Al–acac bond cleavage (Al(acac)* → Al* + acac*) on the Ru(10$\bar{1}$1) facet, acac: acetylacetonate; harmonic transition-state theory on optB88-vdW//rev-vdW-DF2 (remark: the same calculation in rev-vdW-DF2 missed its lab check on barriers; the barrier may be too low, as DFT didn't follow the whole path); base-10 logarithm of the forward reaction rate constant in s⁻¹ at 200 °C: -1.7; base-10 logarithm of the forward reaction rate constant in s⁻¹ at 300 °C: 0.9; base-10 logarithm of the forward reaction rate constant in s⁻¹ at 400 °C: 2.8; log10(k$_{rev}$/s⁻¹) at 300 °C, per site at unit coverages: 3.5